Simulation summary

r2SCAN+rVV10 gives K3NaV2O7 (space group C2/m) a formation energy of -2.50 eV atom⁻¹.
DFT-r2SCAN gives Sr$_2$UN$_3$Br (space group P4/nmm) a total magnetic moment per atom of 0.00 μB per atom.
r2SCAN+rVV10 predicts that K$_2$TlPb (space group I$\bar{4}$2m) has a transport spin polarisation P$_t$ (negative for minority spin) of 0.0 %, a square root of the Fermi-surface average of v_F² of 4.78 10⁵ m/s, a ħω_p (minimum over directions) of 2.15 eV, a ρλ of 27.5 10⁻¹⁶ Ω m², a ρλ along the best axis of 15.8 10⁻¹⁶ Ω m² and a highest ρλ among the transport axes of 43.3 10⁻¹⁶ Ω m².
DFT-HSE06 predicts that LiHB2O4 (space group P1) has a computed min. direct gap of 7.71 eV.
DFT-PBEsol gives D023 HfAl$_3$ a ρ of 6.43 g/cc and a total DOS at the Fermi energy of 0.29 per eV per atom. Measurements on it find a density of 6.31 g/cm³ (X-ray).
DFT-r2SCAN predicts that KTlC$_4$ (space group P$\bar{3}$m1) has a formation energy of -0.09 eV atom⁻¹.
r2SCAN+rVV10 predicts that SrZnSiSe4 (space group I222) has a dn_avg/dP of 28.90 10⁻³ per GPa, a highest photoelastic stress coefficient of 16.1 per TPa, a max. AOFM for longitudinal acoustic waves of 44.36 10⁻¹⁵ s³/kg and a highest value of the Brillouin figure n⁷p²/(ρv) of 1200 10⁻⁹ m² s/kg.
r2SCAN+rVV10 predicts that K2NiTe2 (space group Immm) has a minimum optical vibrational frequency of 50 1/cm and a highest phonon frequency at Γ with the non-analytical term correction of 246 1/cm.
DFT-r2SCAN gives SrPd5 (space group P6/mmm) a bandwidth of hyperbolic dispersion of 0.00 eV, a C* of 3, a perceptual lightness L* of 82, an a* (+ red, − green) of 2, a CIE 1976 colour parameter b* of 3 and a lowest plasma energy ħω_p over all polarisations of 4.27 eV.
DFT-PBEsol gives LaSn$_2$ (space group Cmmm) a formation energy of -0.72 eV atom⁻¹.
r2SCAN+rVV10 predicts that K$_4$Te$_3$ (space group R$\bar{3}$m) has a ρ of 3.02 g/cc, an energy relative to competing phases of 34 meV per atom and a cohesive energy E$_c$ of 2.67 eV atom⁻¹.
DFT-r2SCAN gives Sc$_3$TlB (space group Pm$\bar{3}$m) a ρ of 5.69 g/cc, an energy relative to competing phases of 70 meV per atom, a cohesive energy E$_c$ of 4.51 eV atom⁻¹ and a total DOS at the Fermi energy of 0.78 per eV per atom.